formula & symmetry & case & functional & longitudinal modulus C$_L$ as entered in AMSET [GPa] \\
\hline
Be$_2$PdS$_3$ & P4$_2$/mmc & temperature: 300, bands: hse06, carriers: holes, doping: 19 & strained cells' stresses (r2SCAN) & 158 \\
LiSbTe$_2$ & R$\bar{3}$m & temperature: 300, carriers: holes, doping: 19 & strained cells' stresses (r2SCAN+rVV10) & 65 \\
defect chalcopyrite Ga$_2$S$_4$Zn & - & temperature: 300, bands: hse06, carriers: holes, doping: 19 & strained cells' stresses (r2SCAN) & 94 \\
Bi2S3 & P63mc & temperature: 300, bands: hse06, carriers: electrons, doping: 19 & strained cells' stresses (r2SCAN+D4) & 59 \\
AlBr$_3$CaTe & P3m1 & temperature: 300, carriers: holes, doping: 19 & strained cells' stresses (r2SCAN+D3) & 32 \\
Se$_2$SmTl & R$\bar{3}$m & temperature: 300, carriers: holes, doping: 19 & strained cells' stresses (PBEsol) & 77 \\
BaCdTe$_2$ & I4/mcm & temperature: 300, carriers: electrons, doping: 19 & strained cells' stresses (r2SCAN+rVV10) & 69 \\
Dy$_2$O$_2$Te & I4/mmm & - & strained cells' stresses (PBEsol) & 150 \\
MoSSe & R3m & temperature: 300, bands: hse06, carriers: holes, doping: 19 & strained cells' stresses (r2SCAN+rVV10) & 103 \\
Cu$_3$TaTe$_4$ & P$\bar{4}$3m & temperature: 300, bands: hse06, carriers: electrons, doping: 19 & strained cells' stresses (r2SCAN) & 65 \\
Au$_2$S & Pn$\bar{3}$m & temperature: 300, carriers: holes, doping: 19 & strained cells' stresses (r2SCAN+rVV10) & 87 \\